Simulation summary

Q: What does r2SCAN+rVV10 give for tetragonal (P4mm) BaTiO₃(001) sandwiched between SrO-terminated SrRuO₃(001) electrodes under short-circuit conditions (17 cation planes thick, ending in TiO2, at -1% biaxial strain, cubic perovskite SrRuO3 strained to fit the film, abrupt single-domain model, at the interface that the polarization points toward) (remark: not checked against measurements)?
A: The surface density of contacts between the film's Ti and the electrode's O is 6.5 per nm², the minimum Ti(film)–O(electrode) interatomic distance d_min is 1.83 angstrom, the ⟨d⟩ of Ti(film)–O(electrode) contacts is 1.83 angstrom, the surface density of contacts between the film's O and the electrode's Sr is 26.0 per nm², the minimum O(film)–Sr(electrode) interatomic distance d_min is 2.81 angstrom and the ⟨d⟩ of O(film)–Sr(electrode) contacts is 2.81 angstrom.

Task: estimate the r2SCAN+rVV10 result for tetragonal (P4mm) PbTiO₃(001) sandwiched between SrO-terminated SrRuO₃(001) electrodes under short-circuit conditions (17 cation planes thick, ending in TiO2, cubic perovskite SrRuO3 strained to fit the film, abrupt single-domain model, with Sn in place of all the outermost cations at its top interface, polarized toward the top interface, at the interface that the polarization points away from) (remark: not checked against measurements).
Answer: surface density of contacts between the film's Ti and the electrode's O 6.6 per nm², minimum Ti(film)–O(electrode) interatomic distance d_min 2.07 angstrom, ⟨d⟩ of Ti(film)–O(electrode) contacts 2.07 angstrom, surface density of contacts between the film's O and the electrode's Sr 26.6 per nm², minimum O(film)–Sr(electrode) interatomic distance d_min 2.64 angstrom and ⟨d⟩ of O(film)–Sr(electrode) contacts 2.64 angstrom

Task: estimate the r2SCAN+rVV10 result for a shorted capacitor of tetragonal (P4mm) BaTiO3 (001) between O-ended RuO2(110) electrodes (11 cation planes thick, ending in TiO2, rutile RuO2 strained to fit the film, abrupt single-domain model, at the interface that the polarization points away from) (remark: not checked against measurements).
Answer: surface density of contacts between the film's Ti and the electrode's O 5.1 per nm², minimum Ti(film)–O(electrode) interatomic distance d_min 1.86 angstrom, ⟨d⟩ of Ti(film)–O(electrode) contacts 2.05 angstrom, surface density of contacts between the film's O and the electrode's Ru 5.1 per nm², minimum O(film)–Ru(electrode) interatomic distance d_min 1.94 angstrom and ⟨d⟩ of O(film)–Ru(electrode) contacts 1.97 angstrom

Q: What does r2SCAN+rVV10 give for a shorted capacitor of tetragonal (P4mm) PbTiO3 (001) between SrO-ended SrVO3(001) electrodes (17 cation planes thick, ending in TiO2, cubic perovskite SrVO3 strained to fit the film, abrupt single-domain model, at the interface that the polarization points away from) (remark: not checked against measurements)?
A: The surface density of contacts between the film's Ti and the electrode's O is 6.6 per nm², the minimum Ti(film)–O(electrode) interatomic distance d_min is 2.25 angstrom, the ⟨d⟩ of Ti(film)–O(electrode) contacts is 2.25 angstrom, the surface density of contacts between the film's O and the electrode's Sr is 26.6 per nm², the minimum O(film)–Sr(electrode) interatomic distance d_min is 2.59 angstrom and the ⟨d⟩ of O(film)–Sr(electrode) contacts is 2.59 angstrom.